| formula | space group | system | functional | remark | result |
|---|---|---|---|---|---|
| trigonal CdHgS3Zn | P3m1, No. 156 | neutral Hg-site vacancy (V_{Hg}) (site 2 of 2), 36-atom supercell | DFT-PBE | doubtful: the moment doesn't fit the electron count, so bands are partly filled on this k-mesh | total magnetization of the cell 0.876 μ_B; highest spin moment of any atom 0.115 μ_B |
| monoclinic Mo3S5Se3W | Pm, No. 6 | Bi dopant on a Se site (Bi_{Se}) (next to 3 Mo), substitution level 1/6 | PBE+D3(BJ) | - | substitution energy E_sub 1.99 eV |
| InSbSeTe2 | R3m | sheet, 1 layer | PBE+D3(BJ) | - | energy of cleavage 0.51 J/m² |
| rhombohedral HfMnO3 | R3c, No. 161 | - | DFT-r2SCAN | - | highest spin moment of any atom 3.982 μ_B |